Simulation summary

| Crystal | Symmetry | System | Functional | Result |
|---|---|---|---|---|
| Ca2AgGa3Al4 | C222, #21 | Hg substitutional on Ga (HgGa) (4-fold site), 1/9 substitution | rMS-RPBEl | density of states within about 0.4 eV of the Fermi level 0.294 states/eV per atom |
| Mg3RhPd2Ga3 | P-62m | - | DFT (PBEsol) | density of states within about 0.4 eV of the Fermi level 0.399 states/eV per atom |
| Zr3InN | Cmcm, #63 | O substitutional on N (ON), 1/6 substitution | DFT (r2SCAN) | density of states within about 0.4 eV of the Fermi level 0.520 states/eV per atom |
| NbPtAg4 | P2/m, #10 | - | DFT (r2SCAN) | density of states within about 0.4 eV of the Fermi level 0.612 states/eV per atom; shear modulus (Hill average) 21.66 GPa; Young's modulus (Hill average) 61.88 GPa; Poisson's ratio (Hill average) 0.429; longitudinal speed of sound in a polycrystal 3.837 km/s; transverse speed of sound in a polycrystal 1.356 km/s |